AgAuIn (P63/mmc) / PBEsol / density of states within about 0.2 eV of the Fermi level: 0.218 states/eV per atom
MnRuAs (P-62m), +3% biaxial strain in the (0001) plane, other dimensions held / PBEsol / density of states within about 0.2 eV of the Fermi level: 0.461 states/eV per atom / spin polarisation near the Fermi level: -55.21 % / largest spin moment on one atom: 3.547 μB / energy relative to the unstrained cell: 31.41 meV/atom / mean in-plane stress, positive in tension: 11.30 GPa